[CCSD(T)//ωB97X-D3(BJ)] Br atom elimination from CFClBrI upon gas-phase electron capture to leave the CFClI⁻ anion (remark: not checked against measurements): thermochemical threshold energy at 0 K = 0.14 eV
[transition-state theory on r2SCAN+rVV10] adsorbate-free InP(110), etch step *In + *PH2 + HCl(g) → *In-Cl + PH3(g) (HCl turning PH2 into PH3; once the site has reacted with 2 HCl), 1.47 nm^2 surface supercell (remark: not checked against measurements; a higher saddle may lie on the way; the barrier may be largely the molecule's release from another site; the reference surface relaxed to a lower form): log10 of the rate of crossing the barrier in s⁻¹ (from the gas at 1 Torr, per free site, 250 °C) = 2.9, log10 of the rate of crossing the barrier in s⁻¹ (from the gas at 1 Torr, per free site, 600 °C) = 2.7, log10 of the rate constant of crossing the barrier in s⁻¹ (from the adsorbed state, 25 °C) = 1.8, log10 of the rate constant of crossing the barrier in s⁻¹ (from the adsorbed state, 250 °C) = 6.7, log10 of the rate constant of crossing the barrier in s⁻¹ (from the adsorbed state, 600 °C) = 9.3
[BEEF-vdW on rev-vdW-DF2 geometries] clean Co(0001), ordered monolayer of the phosphonic acid C8H19O3P (R-PO(OH)2 → RPO3H* + ½ H2, R = octyl), grafting density 4.76 molecules/nm², 1 per simulation cell (remark: not checked against measurements): reaction energy per molecule (from the uncoated surface and the gas, negative if favourable) = -1.72 eV, work function of the uncoated surface = 5.14 eV
[a mean-field microkinetic model on r2SCAN+rVV10//rev-vdW-DF2 (worse than guessing on published processes)] thermal ALD of Ir on Ir(111) from IrF6, then B2H6, doses: 10 Pa for 2 s then 100 Pa for 10 s, with 5 s purges (remark: this model missed its lab check; saturation is unsure, as dense layers rebuild the surface; self-limited growth): net Ir growth per cycle (400 °C) = 0.36 atoms/nm²
[PBE0-D3(BJ)/SMD//B3LYP-D4] wet-etch step in which aqueous NH₃ breaks the Si-H bond of Si(OSiH₃)₃-H (cluster model for native oxide on silicon), explicit solvation by 3 further H2O, 1 mol dm⁻³ etchant, by an associative mechanism (remark: this method missed its lab check): Gibbs energy of the reactant complex relative to the separated reactants (25 °C) = 37.6 kJ/mol, Gibbs energy of the first transition state relative to the separated reactants (Si-N forms and Si-O forms, 25 °C) = 95.1 kJ/mol, Gibbs energy of the intermediate relative to the separated reactants (adduct, 25 °C) = 75.3 kJ/mol, Gibbs energy of the second transition state relative to the separated reactants (Si-H breaks and 3 H transfers, 25 °C) = 127.8 kJ/mol, Gibbs energy of the product complex relative to the separated reactants (25 °C) = -27.3 kJ/mol
[optB88-vdW//PBE0-D3(BJ)] gas-phase reaction CH2CHCHCH2 → CH2CHCHCH + H (remark: not checked against measurements): reaction enthalpy at 298 K = 459.0 kJ/mol
[r2SCAN] amorphous In-Ga-Zn oxide (In:Ga:Zn = 1:2:1), O atom (bonded to 2 Ga and 1 Zn; 3.21 Å from the defect) at interstitial H (charge -1; as H on metal; nearest metals Zn at 1.6 Å, In at 1.9 Å, Ga at 2.8 Å, In at 2.9 Å and In at 2.9 Å) (remark: such values missed their lab check; a learned potential made the glass; usually not the lowest form at this charge): quadrupole coupling C_Q of ¹⁷O = 5.15 MHz, field-gradient asymmetry η = 0.61
[HSE06 at r2SCAN's lattice] m-HfO₂, point defect Bᵢ, charge +3, C1 symmetry, local vibrational mode: the highest of 3 (remark: its lab check passed, but had no case like this; the structure may be metastable in r2SCAN): harmonic wavenumber = 1128 cm-1